Calculated properties

bare Ru(0001), surface Ru atom (bonded to 9 Ru, and to 2 C of the adsorbate; 0.2 Å above the adsorbate-free surface's top heavy atom) beside intact adsorbed tricarbonyl(1,3-cyclohexadiene)ruthenium, coverage 0.99 per nm² by r²SCAN ΔSCF on r²SCAN+rVV10 geometries (remark: its lab check passed, but had no case like this; at best metastable, as a reacted form is lower) -> Ru 3d5/2 BE (vs. E$_F$, one-point calibration to experiment) 279.75 eV, Ru 3d5/2 relative binding energy (substrate line set to zero) -0.24 eV, Ru 3d5/2 initial-state shift vs. the substrate line -0.22 eV, relaxation contribution to the Ru 3d5/2 chemical shift with respect to the substrate peak -0.02 eV
one Ru atom on free-standing monolayer 1H-MoS2 with a vacancy of one Mo and three of its S neighbours (cut from the upper face), where it lands from above, in a periodic sheet of 77 atoms by r²SCAN+rVV10 -> HOMO energy relative to the vacuum level on the atom's side -5.78 eV, absolute LUMO level on the vacuum scale, atom side -5.29 eV
Si–N bond cleavage in Si(NH$_2$)$_3$-NHBH$_2$ (a cluster model of SiBN) by HF$_2$⁻ in aqueous solution, with 3 extra explicit water molecules and 1 M etchant, via an associative route by ωB97M-V/SMD//B3LYP-D4 (remark: this method missed its lab check) -> electronic energy of the reactant complex relative to the isolated reactants -47.2 kJ/mol, ΔE$_{elec}$ of TS1 (Si-F formation) vs. separated reactants -38.7 kJ/mol, electronic energy of the first intermediate (adduct) relative to the separated reactants -102.4 kJ/mol, electronic energy of the hydrogen-transfer transition state (TS2) referenced to the infinitely separated reactants 0.0 kJ/mol, electronic energy of the adduct intermediate IM2 with respect to the separated reactants -20.8 kJ/mol, electronic energy of TS3 (Si–N bond cleavage and H transfer) relative to separated reactants 0.9 kJ/mol
amorphous InGaZnO$_4$, O atom (bonded to 1 In and 2 Ga; 2.91 Å from the defect) at interstitial H (charge -1; as H on metal; nearest metals In at 1.8 Å, In at 2.0 Å, Ga at 3.0 Å, Ga at 3.0 Å and In at 3.1 Å) by LAK on r²SCAN geometries (remark: such values missed their lab check; a learned potential made the glass; usually not the lowest form at this charge; includes a lasting rearrangement of the glass) -> C_Q(¹⁷O) 4.22 MHz
amorphous In$_2$O$_3$, random atom, without defects by r²SCAN ΔSCF (remark: not checked against measurements; a learned potential made the glass) -> O 1s core-level binding energy shift relative to the O average in the defect-free film (maximum over 32 sites) 0.77 eV, site-to-site variation (1σ) in the O 1s core-level shift across 32 sites 0.33 eV, O 1s core-level shift (CLS) averaged over the 13 sites with 3 In as bonded neighbours and referenced to the mean O binding energy in the defect-free film -0.26 eV, O 1s core-level shift (CLS) averaged over the 19 sites with 4 In as bonded neighbours and referenced to the mean O binding energy in the defect-free film 0.21 eV
Al3Sc in Pm-3m, randomly placed interstitial N atoms, 12.0 per 100 lattice sites by LDA on PBEsol geometries -> Fermi-level DOS per atom 0.36 states/(eV atom)
copper(II) bromide in C2/m, monoclinic by rev-vdW-DF2 (remark: has imaginary modes; open d shells are described poorly without a U) -> shortest Br-Br interatomic distance 3.366 Å, shortest Br-Cu interatomic distance 2.424 Å
the reaction cyclo[C(CH3)(O)CHCHCHCH]* → (MeCp)* + O* on Ir(211) by r²SCAN+rVV10//rev-vdW-DF2 (remark: not checked against measurements) -> reaction energy with each species adsorbed separately -0.93 eV
monoclinic HfO2 in P21/c, interstitial N, charge 0, spin 1/2, about C1 symmetry, nucleus: Hf with 7 O at 2.09 to 2.29 Å and 1 N at 2.19 Å, 2.19 Å from the atom with the most spin by DD-PBE0 on HSE06 geometries (remark: the isotropic part lacks core polarization) -> ¹⁷⁷Hf isotropic hyperfine parameter a$_{iso}$ -10.7 MHz, ¹⁷⁷Hf dipolar HFC A$_{dip}$ (A∥ = A$_{iso}$ + 2A_dip) 0.73 MHz
fragmentation of an isolated Ga(NH$_2$)$_3$ molecule into Ga(NH$_2$)$_2$⁻ and NH$_2$ upon electron attachment by CCSD(T)//ωB97X-D3(BJ) (remark: not checked against measurements) -> minimum energy thermochemically required for the reaction at 0 K 2.39 eV
an isolated pair of neutral V and Ir atoms, lowest electronic state found, relative to the separate atoms by scalar-relativistic ωB97M-V (remark: not checked against measurements) -> interatomic potential at 0.3 Å 9852.3 eV, interatomic potential at 0.35 Å 6573.8 eV, interatomic potential at 0.4 Å 4481.7 eV, interatomic potential at 0.45 Å 3136.9 eV, interatomic potential at 0.5 Å 2256.8 eV, interatomic potential at 0.6 Å 1237.4 eV
gaseous GaHI2, name: hydridodiiodogallium by r²SCAN-D4//ωB97X-D3(BJ) (remark: not checked against measurements; probably a little low, as the bonds to iodine come out too short) -> vertical first electron affinity 0.62 eV, vertical electron detachment energy of the anion 2.58 eV